Computed values

## corundum (Al₂O₃), Zr_Al–C_O pair, charge 0, spin 1/2, about C1 symmetry, nucleus: O with 4 Al at 1.86 to 1.97 Å, 2.63 Å from the atom with the most spin
HSE results
smallest-magnitude principal value of the ¹⁷O hyperfine tensor: -17.8 MHz
¹⁷O principal hyperfine coupling constant (middle by magnitude): -17.9 MHz
largest-magnitude principal value of the ¹⁷O hyperfine tensor: -33.6 MHz
core spin-polarisation contribution to A_iso(¹⁷O): 3.78 MHz

## monoclinic ZrO2 (P21/c), Ru on Zr's site, charge +2, spin 1, about C1 symmetry, nucleus: O with 1 Ru at 2.11 Å, 3 Zr at 2.22 to 2.32 Å and 2 O at 2.38 to 2.40 Å, 2.11 Å from the atom with the most spin
HSE results
remark: the ground state is unsure
smallest-magnitude principal value of the ¹⁷O hyperfine tensor: -1.70 MHz
¹⁷O principal hyperfine coupling constant (middle by magnitude): -3.99 MHz
largest-magnitude principal value of the ¹⁷O hyperfine tensor: 13.4 MHz
core spin-polarisation contribution to A_iso(¹⁷O): -3.35 MHz

## HfSiO₄ (No. 141), vanadium replacing Hf, charge -2, spin 3/2, about C2v symmetry, nucleus: O with 1 Si at 1.59 Å and 1 Hf at 2.00 Å, 2.74 Å from the atom with the most spin, mean of 2 alike
HSE results
smallest-magnitude principal value of the ¹⁷O hyperfine tensor: -4.80 MHz
¹⁷O principal hyperfine coupling constant (middle by magnitude): -4.80 MHz
largest-magnitude principal value of the ¹⁷O hyperfine tensor: -7.64 MHz
core spin-polarisation contribution to A_iso(¹⁷O): 0.35 MHz

## o-HfO₂ (No. 29), Oᵢ–Oᵢ pair, charge +1, spin 1/2, about C1 symmetry, nucleus: O with 1 O at 1.32 Å and 3 Hf at 2.15 to 2.80 Å, part of the defect, 1.32 Å from the atom with the most spin
HSE results
remark: this charge is never the stable one; the electron may be partly the host's own
smallest-magnitude principal value of the ¹⁷O hyperfine tensor: 26.3 MHz
¹⁷O principal hyperfine coupling constant (middle by magnitude): 30.7 MHz
largest-magnitude principal value of the ¹⁷O hyperfine tensor: -149 MHz
core spin-polarisation contribution to A_iso(¹⁷O): 47.4 MHz

## beta-Ga₂O₃ (No. 12), Li_Ga–Al_Ga pair, charge +1, spin 3/2, on the Ga site with 4 O at a mean 1.84 Å and the Ga site with 6 O at a mean 2.00 Å, about C1 symmetry, nucleus: O with 1 Al at 1.94 Å, 1 Li at 1.94 Å and 1 Ga at 2.05 Å, with the most spin
HSE results
remark: the ground state is unsure
smallest-magnitude principal value of the ¹⁷O hyperfine tensor: 27.3 MHz
¹⁷O principal hyperfine coupling constant (middle by magnitude): 28.2 MHz
largest-magnitude principal value of the ¹⁷O hyperfine tensor: -105 MHz
core spin-polarisation contribution to A_iso(¹⁷O): 38.0 MHz

## MgO (Fm-3m), N on O's site next to Ti on Mg's site, charge -1, spin 1, about C2 symmetry, nucleus: O with 5 Mg at 2.05 to 2.11 Å and 1 Ti at 2.20 Å, 2.2 Å from the atom with the most spin
HSE results
smallest-magnitude principal value of the ¹⁷O hyperfine tensor: 1.76 MHz
¹⁷O principal hyperfine coupling constant (middle by magnitude): 2.55 MHz
largest-magnitude principal value of the ¹⁷O hyperfine tensor: -2.61 MHz
core spin-polarisation contribution to A_iso(¹⁷O): 0.55 MHz

## HfZrO4 (Pc), F on O's site next to Ta on Hf's site, polar orthorhombic phase, Hf and Zr in alternate (001) planes, charge -1, spin 1/2, on the O site with 2 Hf and 2 Zr at a mean 2.19 Å, about C1 symmetry, nucleus: O with 2 Zr at 2.04 to 2.21 Å and 1 Hf at 2.11 Å, 3.56 Å from the atom with the most spin
HSE results
remark: this charge is never the stable one
smallest-magnitude principal value of the ¹⁷O hyperfine tensor: -6.04 MHz
¹⁷O principal hyperfine coupling constant (middle by magnitude): -6.54 MHz
largest-magnitude principal value of the ¹⁷O hyperfine tensor: -14.5 MHz
core spin-polarisation contribution to A_iso(¹⁷O): 1.58 MHz